| compound | symmetry | theory | result |
|---|---|---|---|
| Mn$_6$Ge$_5$ | C2/m | r2SCAN | orbital-resolved DOS at E$_F$ for Mn 3d (eV⁻¹ per Mn atom) 0.56; orbital-resolved DOS at E$_F$ for Ge 4s (eV⁻¹ per Ge atom) 0.022; orbital-resolved DOS at E$_F$ for Ge 4p (eV⁻¹ per Ge atom) 0.22 |
| WRuB | Pnma | r2SCAN | orbital-resolved DOS at E$_F$ for W 5d (eV⁻¹ per W atom) 0.55; orbital-resolved DOS at E$_F$ for Ru 4d (eV⁻¹ per Ru atom) 0.53; orbital-resolved DOS at E$_F$ for B 2p (eV⁻¹ per B atom) 0.12 |